First-principles data

We ran r2SCAN on CrRhPd6 (P4/mmm, no. 123) (-1% biaxial strain in the (110) plane) (remark: doubtful) and found that its computed band gap is 0.0 eV.
When In3Ga4P6As (Cm, no. 8) is calculated with r2SCAN, the computed band gap is 1.4 eV.
When thallium astatide (Fm-3m, no. 225) is calculated with HLE17, the computed band gap is 2.8 eV.
When InSb3S2Te4 (Pm, no. 6) (+2% biaxial strain in the (001) plane, other dimensions held) is calculated with r²SCAN+D3(BJ), the computed band gap is 0.5 eV.